Calculated properties

Compound & Case & Functional & Remark & Change in adsorption energy from the clean surface (positive if weaker) [eV] \\
\hline
MoO2Cl2 adsorbed on Mo(110) precovered with 8.0 Cl per nm² & 1.12 nm² cell & r²SCAN+rVV10//rev-vdW-DF2 & the same calculation in rev-vdW-DF2 missed its lab check on clean surfaces; the layer rearranges into a higher form than its reference, and a lower one may exist; it may split as it lands & 3.57 \\
atomic O on O-precovered Ru(0001) (7.5 O/nm²) & 1.59 nm² cell & r²SCAN+rVV10//rev-vdW-DF2 & the same calculation in rev-vdW-DF2 missed its lab check on clean surfaces; the clean surface's cell may differ in width & 0.85 \\
Rh(CH3C(O)CHC(CH2)O)(acac)2 adsorbed on Rh(111) precovered with 15.9 Si per nm² & 1.57 nm² cell, acac: acetylacetonate & rev-vdW-DF2 & this method missed its lab check on clean surfaces; it binds differently on the clean surface & 1.00 \\
H$_2$ adsorbed on the (111) face of iridium after preadsorption of 2.5 C5H4CH3 groups per nm² & 1.61 nm² cell & r²SCAN+rVV10//rev-vdW-DF2 & the same calculation in rev-vdW-DF2 missed its lab check on clean surfaces; the clean surface's cell may differ in width & -0.01 \\
SiH2I2 adsorbed on Si-terminated PtSi(011) (axes b < a < c) precovered with 6.3 Cl per nm² & 1.58 nm² cell & RPBE//rev-vdW-DF2 & the same calculation in rev-vdW-DF2 missed its lab check on clean surfaces; the surface itself rearranges; it binds differently on the clean surface & -0.07 \\
Ni(CO)4 adsorbed on Al/Ni-terminated NiAl(110) precovered with 12.8 Al per nm² & 0.94 nm² cell & rev-vdW-DF2 & this method missed its lab check on clean surfaces; the surface itself rearranges; an adsorbed state may be short-lived; it binds differently on the clean surface & -0.26 \\
PF$_3$ on Si-terminated tetragonal MoSi$_2$(112) with 15.7 preadsorbed Si atoms/nm² & 1.65 nm² cell & r²SCAN+rVV10//rev-vdW-DF2 & the same calculation in rev-vdW-DF2 missed its lab check on clean surfaces; the search may have missed a lower arrangement of the layer; the layer is metastable; the clean surface's cell may differ in width & -0.16 \\
TiCl4 adsorbed on Si-terminated C54-TiSi2(111) precovered with 10.3 Cl per nm² & 1.36 nm² cell & optB88-vdW//rev-vdW-DF2 & the same calculation in rev-vdW-DF2 missed its lab check on clean surfaces; the surface itself rearranges; the layer rearranges into a lower form than its reference; it may split as it lands; may include a further rebuilding of the surface; it binds differently on the clean surface & 0.17 \\